Within PBE0-D3(BJ), the gas-phase reaction Cu(MeCp) → Cu + MeCp (remark: not checked against measurements) is found to have a ΔH_diss(298 K) of the bond of 194.8 kJ mol⁻¹ and a reaction entropy at 298 K and 1 bar of 137 J/(mol K).
the gas-phase reaction BBr3(OH2) → BBr3 + H2O was studied in ωB97M-V//PBE0-D3(BJ) (remark: this method missed its lab check), where its ΔH_diss(298 K) of the bond equals 32.6 kJ mol⁻¹, its Gibbs free energy of reaction at 298 K and 1 bar equals -7 kJ mol⁻¹, its Gibbs free energy of reaction at 500 K and 1 bar equals -34 kJ mol⁻¹ and its Gibbs free energy of reaction at 700 K and 1 bar equals -61 kJ mol⁻¹.
the gas-phase reaction ReI3 → ReI2 + I was studied in PBE0-D3(BJ), where its ΔH_diss(298 K) of the bond equals 207.4 kJ mol⁻¹ and its reaction entropy at 298 K and 1 bar equals 106 J/(mol K).
the gas-phase reaction Ta(NEt)(OEt)3 → Ta(NEt)(OEt)2 + OEt was studied in ωB97M(2)//PBE0-D3(BJ) (remark: not checked against measurements), where its ΔH_diss(298 K) of the bond equals 474.5 kJ mol⁻¹.
Within ωB97M(2)//PBE0-D3(BJ), the gas-phase reaction HfPhCl3 → HfCl3 + Ph (remark: not checked against measurements) is found to have a ΔH_diss(298 K) of the bond of 370.1 kJ mol⁻¹.
the gas-phase reaction Fe(C2Me2)(CO)4 → Fe(CO)4 + butyne (C2Me2: 2-butyne, butyne: 2-butyne) was studied in ωB97M(2)//PBE0-D3(BJ) (remark: this method missed its lab check; far from the other functionals; a ground state's spin is unsure), where its ΔH_diss(298 K) of the bond equals 202.9 kJ mol⁻¹.
Within CCSD(T)//PBE0-D3(BJ), the gas-phase reaction W(CO)5(NCMe) → W(CO)5 + MeCN (NCMe: acetonitrile) is found to have a ΔH_diss(298 K) of the bond of 143.7 kJ mol⁻¹.
Within PBE0-D3(BJ), the gas-phase reaction Li(acnac) → Li + acnac (acnac: 4-methylamino-3-penten-2-onato) (remark: not checked against measurements) is found to have a ΔH_diss(298 K) of the bond of 419.0 kJ mol⁻¹ and a reaction entropy at 298 K and 1 bar of 141 J/(mol K).
Within PBE0-D3(BJ), the gas-phase reaction GeMe → Ge + Me is found to have a ΔH_diss(298 K) of the bond of 250.7 kJ mol⁻¹ and a reaction entropy at 298 K and 1 bar of 107 J/(mol K).
Within ωB97M-V//PBE0-D3(BJ), the gas-phase reaction Mo(OiPr)4 → Mo(OiPr)3 + OiPr (remark: not checked against measurements; a ground state's spin is unsure) is found to have a ΔH_diss(298 K) of the bond of 322.5 kJ mol⁻¹, a Gibbs free energy of reaction at 298 K and 1 bar of 264 kJ mol⁻¹, a Gibbs free energy of reaction at 500 K and 1 bar of 221 kJ mol⁻¹ and a Gibbs free energy of reaction at 700 K and 1 bar of 178 kJ mol⁻¹.
the gas-phase reaction Ir(hfac)(C2H4)2 → Ir(hfac)(C2H4) + C2H4 (hfac: hexafluoroacetylacetonato) was studied in ωB97M(2)//PBE0-D3(BJ) (remark: not checked against measurements), where its ΔH_diss(298 K) of the bond equals 247.3 kJ mol⁻¹.
Within CCSD(T)//PBE0-D3(BJ), the gas-phase reaction Zn(acac)2(OMe2) → Zn(acac)2 + Me2O (acac: acetylacetonato) (remark: not checked against measurements; a ligand is only loosely held) is found to have a ΔH_diss(298 K) of the bond of 29.8 kJ mol⁻¹.
the gas-phase reaction SiF3(OtBu) → SiF3 + OtBu was studied in PBE0-D3(BJ) (remark: not checked against measurements), where its ΔH_diss(298 K) of the bond equals 506.3 kJ mol⁻¹ and its reaction entropy at 298 K and 1 bar equals 181 J/(mol K).
Within r²SCAN-D4//PBE0-D3(BJ), the gas-phase reaction Si(NMe2)3(OSiH3) → Si(NMe2)2(OSiH3) + NMe2 (remark: not checked against measurements) is found to have a ΔH_diss(298 K) of the bond of 381.0 kJ mol⁻¹.
the gas-phase reaction GeMe2F2 → GeMeF2 + Me was studied in CCSD(T)//PBE0-D3(BJ), where its ΔH_diss(298 K) of the bond equals 351.3 kJ mol⁻¹.
Within r²SCAN-D4//PBE0-D3(BJ), the gas-phase reaction CrO2Me2 → CrO2Me + Me is found to have a ΔH_diss(298 K) of the bond of 239.0 kJ mol⁻¹.